Simulation summary

When a Zn atom (bonded to 4 O; 3.19 Å from the defect) at an O vacancy holding one H (charge +1; as H on metal; the missing O was bonded to 1 In and 3 Zn; nearest metals Zn at 2.0 Å, Zn at 2.2 Å, In at 2.6 Å, Zn at 2.7 Å and Zn at 3.2 Å) in a-InZnO (In:Zn = 1:5) is calculated with LAK on r2SCAN geometries (remark: such values missed their lab check; a learned potential made the glass), the ⁶⁷Zn quadrupole coupling constant (C_Q) is 34.5 MHz. We ran r²SCAN on a Zn atom (bonded to 4 O at 1.87 to 2.29 Å) in amorphous 1:3:6 indium-gallium-zinc oxide (melt-quench model no. 5, without defects) (remark: such values missed their lab check; a learned potential made the glass) and found that its ⁶⁷Zn quadrupole coupling constant (C_Q) is 36.1 MHz and its EFG tensor asymmetry is 0.62. When a Zn atom (bonded to 3 O and 1 H; to 4 O without the defect; 1.84 Å from the defect) at an O vacancy holding one H (charge +1; as H on metal; the missing O was bonded to 2 In and 2 Zn; nearest metals Zn at 1.9 Å, Zn at 2.2 Å, In at 2.4 Å, In at 2.4 Å and Zn at 3.1 Å) in a-InZnO (In:Zn = 1:3) is calculated with r²SCAN (remark: such values missed their lab check; a learned potential made the glass; the sign means little, as η is near 1), the ⁶⁷Zn quadrupole coupling constant (C_Q) is 21.9 MHz and the EFG tensor asymmetry is 0.94. We ran HSE06 on r2SCAN geometries on a Zn atom (neighbours O at 1.98 and 2.10 Å; H at 1.56 Å; nearest metal Zn at 2.71 Å; 1.56 Å from the defect) at an O vacancy with one H 2.6 Å away (charge -1; as H on metal; the missing O was bonded to 4 Zn; the metals nearest to the vacant site are Zn at 1.5 Å, Zn at 1.6 Å, Zn at 1.8 Å, Zn at 2.1 Å and Zn at 3.5 Å) in amorphous Ga-Zn oxide (Ga:Zn = 1:2) (remark: such values missed their lab check; a learned potential made the glass; metals trap two of the electrons, and in HSE06 such forms are almost never as stable as charge +1; the sign means little, as η is near 1) and found that its ⁶⁷Zn quadrupole coupling constant (C_Q) is -32.2 MHz and its EFG tensor asymmetry is 0.98. We ran HSE06 on r2SCAN geometries on a Zn atom (bonded to 4 O and 1 H; to 5 O without the defect; 1.69 Å from the defect) at an O vacancy holding one H (charge -1; as H on metal; the missing O was bonded to 1 Ga and 2 Zn; nearest metals Ga at 1.6 Å, Zn at 1.7 Å, Zn at 2.3 Å, Zn at 3.1 Å and Zn at 3.2 Å) in amorphous In-Ga-Zn oxide (In:Ga:Zn = 1:1:4) (remark: such values missed their lab check; a learned potential made the glass; metals trap two of the electrons, and in HSE06 such forms are almost never as stable as charge +1) and found that its ⁶⁷Zn quadrupole coupling constant (C_Q) is -27.9 MHz. We ran r²SCAN on a Zn atom (neighbours O at 1.86 and 1.97 Å; H at 1.57 Å; nearest metal Ga at 2.99 Å; 1.57 Å from the defect) at an O vacancy with one H 3.7 Å away (charge -1; as H on metal; the missing O was bonded to 1 In and 2 Zn; the metals nearest to the vacant site are In at 1.7 Å, Zn at 1.8 Å, Zn at 1.9 Å, Zn at 2.5 Å and Zn at 3.2 Å) in low-density a-InGaZnO₄ model with ρ = 5.24 g·cm⁻³ (remark: such values missed their lab check; a learned potential made the glass; metals trap two of the electrons, and in HSE06 such forms are almost never as stable as charge +1) and found that its ⁶⁷Zn quadrupole coupling constant (C_Q) is 51.8 MHz and its EFG tensor asymmetry is 0.54. When a Zn atom (bonded to 5 O; to 4 O without the defect; 2.52 Å from the defect) at an O vacancy holding two H (charge +2; as one H on metal and a hydroxyl; the missing O was bonded to 3 In and 1 Ga; nearest metals Ga at 1.8 Å, In at 2.2 Å, In at 2.5 Å, In at 2.8 Å and In at 3.6 Å) in amorphous In-Ga-Zn oxide (In:Ga:Zn = 10:1:1) is calculated with r²SCAN (remark: such values missed their lab check; a learned potential made the glass; includes a lasting rearrangement of the glass; the sign means little, as η is near 1), the ⁶⁷Zn quadrupole coupling constant (C_Q) is 17.1 MHz and the EFG tensor asymmetry is 0.96. When a Zn atom (bonded to 4 O; 3.55 Å from the defect) at an O vacancy (charge 0; the missing O was bonded to 3 In; nearest metals In at 1.8 Å, In at 1.9 Å, In at 2.2 Å, Zn at 3.4 Å and Zn at 3.5 Å) in a-InZnO (In:Zn = 5:1) is calculated with HSE06 on r2SCAN geometries (remark: such values missed their lab check; a learned potential made the glass; it may ionize in a larger cell; includes a lasting rearrangement of the glass), the ⁶⁷Zn quadrupole coupling constant (C_Q) is 37.9 MHz. We ran LAK on r2SCAN geometries on a Zn atom (neighbours O at 1.90, 1.92, 1.92 and 2.03 Å; nearest metal Zn at 2.88 Å; 2.3 Å from the defect) at interstitial H (charge +1; as a hydroxyl; nearest metals Zn at 2.3 Å, Zn at 2.3 Å, Zn at 2.4 Å, Zn at 2.6 Å and Zn at 2.9 Å) in a-GaZnO (Ga:Zn = 1:5) (remark: such values missed their lab check; a learned potential made the glass) and found that its ⁶⁷Zn quadrupole coupling constant (C_Q) is 22.9 MHz and its EFG tensor asymmetry is 0.50. When a Zn atom (bonded to 4 O; 3.40 Å from the defect) at an O vacancy holding two H (charge 0; as two H on metals; the missing O was bonded to 1 In, 1 Ga and 2 Zn; nearest metals Ga at 1.6 Å, Zn at 1.9 Å, In at 2.5 Å, Zn at 2.7 Å and Zn at 3.4 Å) in amorphous 4:2:3 indium-gallium-zinc oxide is calculated with r²SCAN (remark: such values missed their lab check; a learned potential made the glass), the ⁶⁷Zn quadrupole coupling constant (C_Q) is 8.3 MHz and the EFG tensor asymmetry is 0.28. We ran LAK on r2SCAN geometries on a Zn atom (bonded to 4 O and 1 H; to 5 O without the defect; 2.02 Å from the defect) at an O vacancy with one H 3.7 Å away (charge +1; as H on metal; the missing O was bonded to 3 In and 2 Zn; the metals nearest to the vacant site are Zn at 2.2 Å, In at 2.2 Å, In at 2.3 Å, In at 2.5 Å and Zn at 2.5 Å) in amorphous 2:1:3 indium-gallium-zinc oxide (remark: such values missed their lab check; a learned potential made the glass) and found that its ⁶⁷Zn quadrupole coupling constant (C_Q) is -27.8 MHz. When a Zn atom (bonded to 4 O; 3.24 Å from the defect) at an O vacancy holding one H (charge -1; as H on metal; the missing O was bonded to 1 In, 1 Ga and 1 Zn; nearest metals Ga at 1.6 Å, Zn at 1.7 Å, In at 2.5 Å, Zn at 3.2 Å and Ga at 3.2 Å) in amorphous In-Ga-Zn oxide (In:Ga:Zn = 1:2:1) is calculated with HSE06 on r2SCAN geometries (remark: such values missed their lab check; a learned potential made the glass; metals trap two of the electrons, and in HSE06 such forms are almost never as stable as charge +1), the ⁶⁷Zn quadrupole coupling constant (C_Q) is 27.0 MHz.